Computed values

## VSn3Se8 (P2/m)
r²SCAN+D3(BJ) results
net magnetic moment μ: 0.09 μB/atom

## PtAu5 (Cmmm), under biaxial strain of -1.2% in the (100) plane
r²SCAN results
near-Fermi-level density of states (DOS, window half-width ≈ 0.2 eV): 0.277 states/eV per atom
total energy per atom referenced to zero strain: 2.068 meV per atom
half-trace of the in-plane stress tensor (compression negative): -1.717 GPa